According to r²SCAN, a neutral La vacancy (6-fold site) in La5Ga2Sn (I4/mcm) (32-atom cell) has a density of electronic states g(E) within roughly 0.4 eV on either side of the Fermi level of 0.902 states/eV per atom.
At the HSE06 level, a NbIr(100) slab (#51) (20.5 Å film) shows a density of electronic states g(E) within roughly 0.2 eV on either side of the Fermi level of 0.531 states/eV per atom.
At the r²SCAN+rVV10 level, a neutral Ag vacancy defect in Ag2InNiF8 (#10) (24-atom cell, from the pure elements) (remark: doubtful: it includes the strain energy of another functional's geometry) shows a formation energy E_f of 2.15 eV.
According to r²SCAN, a L12 YbIn3(111) slab (13.2 Å film) has a γ_surf of 0.76 J/m2.
At the PBEsol level, a neutral Pt-on-Ir antisite in Y2IrPt3Al4 (#115) (40-atom cell, from the pure elements) shows a formation energy E_f of -0.50 eV.
According to SevenNet-0 (machine-learned potential), K3OBr (#127) has an average volume per atom of 29.5 Å³ per atom.
According to rev-vdW-DF2, a Pb dopant on a Bi site in Ba2Bi (#139) (1 in 10) (remark: doubtful: it includes the strain energy of another functional's geometry) has a substitution energy E_sub of 0.92 eV.
At the LDA level, Ga substituting for Ta in B-Ta2O5 (C2/c) (25% Ga) shows a total spin magnetic moment of the cell of 2 μ_B and a largest single-site spin moment (m_max) of 0.668 μ_B.
According to r²SCAN, Sc2In2GaN5 (#12) (remark: doubtful) has an effective mass of electrons of 0.20 m₀.
According to AM05, Ru4Zn2GaGe (#123) has a density of electronic states g(E) within roughly 0.4 eV on either side of the Fermi level of 1.003 states/eV per atom.
At the r²SCAN level, Mg2CdS2Se (Cmc21) shows a hole eff. mass (directional harmonic avg.) of 0.694 m₀.
According to PBEsol, MgZn2Cd2HgTe6 (#8) has a heat of formation of -0.40 eV atom⁻¹.
At the optB86b-vdW level, V6MoAl (#200) shows a density of electronic states g(E) within roughly 0.4 eV on either side of the Fermi level of 1.089 states/eV per atom.
According to HSE06, ferroelectric α-K2ZnBr4 has a calculated width of the largest electronic gap close to EF of 5.054 eV and a calculated energy separation between the highest filled and lowest empty states of 5.054 eV.
According to M06-SX, Cs2CuMnCl6 (I4/mmm) (remark: doubtful) has a largest single-site spin moment (m_max) of 4.543 μ_B.
At the LDA level, a Bi2InS4Cl(010) slab (#12) (7.8 Å film) shows a calculated band gap Eg of 2.12 eV.
At the LDA level, the (010) surface of Cu2SnTe3 (Imm2) (6.4 Å film) shows a density of electronic states g(E) within roughly 0.2 eV on either side of the Fermi level of 0.166 states/eV per atom.
At the vdW-DF-cx level, an IrSbTe(001) slab (#198) (6.4 Å film) (remark: doubtful: it includes the strain energy of another functional's geometry) shows a γ_surf of 1.22 J/m2.
According to LDA, the (101) surface of delta′-Ti2N (I41/amd) (7.4 Å film) has a workfunction of 2.67 eV.
At the PBEsol level, the (100) surface of Ga5Al7 (C2/m) (6.6 Å film) (remark: doubtful) shows a density of electronic states g(E) within roughly 0.2 eV on either side of the Fermi level of 0.498 states/eV per atom.
According to r²SCAN, a Cl dopant on a Se site (site 1 of 3) in Ag3BiSe4 (#31) (1 in 16) has a unit-cell edge length a of 8.451 Å, a lattice parameter b of 7.587 Å, a c of 7.056 Å, a mean distance between the dopant and its 4 nearest neighbours of 2.797 Å and a change in cell volume per atom of -0.172 %.
At the LDA level, a Zr2S3(11-20) slab (#148) (12.3 Å film) (remark: doubtful: it includes the strain energy of another functional's geometry) shows a γ_surf of 1.00 J/m2.
At the HSE06 level, Mg4RhNi (#97) (remark: doubtful) shows a density of electronic states g(E) within roughly 0.2 eV on either side of the Fermi level of 0.362 states/eV per atom.
According to LDA, a Pb dopant on a Hg site in TaHg3 (#221) (16.7% Pb) has a density of electronic states g(E) within roughly 0.4 eV on either side of the Fermi level of 0.556 states/eV per atom.